- Pa₂O₄S (No. 166), gap: HSE06, wavelength: 589, thickness: 500: DFT-r2SCAN theoretical Kane energy of the transition across the least direct gap 1.03 eV
- LuAgF₄ (No. 140), gap: HSE06, wavelength: 589, thickness: 500: DFT-r2SCAN theoretical Kane energy of the transition across the least direct gap 0.00 eV
- ordered Ga₀.₇₅Al₁.₂₅O₃ (No. 146), gap: HSE06, wavelength: 589, thickness: 500: DFT-r2SCAN theoretical Kane energy of the transition across the least direct gap 8.12 eV
- LiTl₂AgTe₂ (No. 115), gap: HSE06, wavelength: 589, thickness: 500: r2SCAN+rVV10 theoretical Kane energy of the transition across the least direct gap 0.39 eV
- LaNb₃O₆ (No. 8), gap: HSE06, wavelength: 589, thickness: 500: DFT-r2SCAN theoretical Kane energy of the transition across the least direct gap 1.80 eV
- RbZn₄P₃ (No. 123), gap: HSE06, wavelength: 589, thickness: 500: DFT-r2SCAN theoretical Kane energy of the transition across the least direct gap 0.06 eV
- monoclinic Sr₂ZnWO₆, gap: HSE06, wavelength: 589, thickness: 500: DFT-r2SCAN theoretical Kane energy of the transition across the least direct gap 0.85 eV
- Sr3MnNb2O9 (P321), gap: HSE06, wavelength: 589, thickness: 500: r2SCAN+U theoretical Kane energy of the transition across the least direct gap 0.01 eV